First-principles data

[rev-vdW-DF2] a-SiO2 (4.1 OH/nm²), band of the Si-O stretch of OH bonded to Si (mixed with the motion of the slab's own bonds; 4 modes per cell) at the reacting site after the step O-H* + SiMe3(NEt2) → O-SiMe2(NEt2)* + CH4, simulation cell of 1.5 nm² (remark: not checked against measurements; one small patch, and a learned potential made the glass; the product may have lower forms): infrared intensity per cell for polarization perpendicular to the surface = 140 km/mol
[PBEsol] a-InGaZnO4 (6.9 OH/nm²), band of the Ga-O stretch of O bonded to Ga and Si (mixed with the symmetric Si-O stretch of O bonded to Ga and Si; the lower in wavenumber of 2 such; one mode per cell) at the reacting site after the step O-H* + O-SiMe2(NMe2)* → (O)2SiMe2* + HNMe2 (earlier: SiMe2(NMe2)2 binds at O-H and loses NMe2 as HNMe2), simulation cell of 1.2 nm² (remark: not checked against measurements; one small patch, and a learned potential made the glass; the product may have lower forms; rough, from few k-points): sum of the two in-plane components of the infrared intensity per cell = 59 km/mol
[PBEsol] (2×1)-reconstructed Si(100) surface with each dimer capped by one NH2 and one H and all NH2 on the same side of the row, band of the rock of CH3 bonded to C (mixed with the rock of CH2 bonded to C and N; the lower in wavenumber of 2 such; 2 modes per cell) at the reacting site after the step N-H* + Hf(NEtMe)4 → N-Hf(NEtMe)3* + HNEtMe, simulation cell of 1.2 nm² (remark: not checked against measurements; the product may have lower forms): infrared intensity per cell for polarization perpendicular to the surface = 1.1 km/mol
[r2SCAN+rVV10] clean Ru(0001), band of the in-plane vibration of H bonded to three Ru (the lower in wavenumber of 2 such; 3 modes per cell) at the reacting site before the step SiH2* → SiH* + H* (earlier: SiH4 dissociates at its bond to H, then the fragment gives H to the face), simulation cell of 1.0 nm² (remark: not checked against measurements; one H had left the Si atom beforehand, which the equation doesn't show): infrared intensity per cell for polarization perpendicular to the surface = 0.0 km/mol
[PBEsol] hydroxylated monoclinic HfO2(-111), with 2.3 terminal OH and 2.3 bridging OH per nm², band of the symmetric Hf-O stretch of OH bonded to two Hf (mixed with the bend of OH bonded to two Hf; Hf-O stretch of OH bonded to two Hf; 2 modes per cell) at the reacting site after the step O-H* + HfBr4 → O-HfBr3* + HBr, 1.3 nm² cell (remark: not checked against measurements; the product may have lower forms; less sure, as it couples to atoms that were held): infrared intensity per cell for polarization perpendicular to the surface = 18 km/mol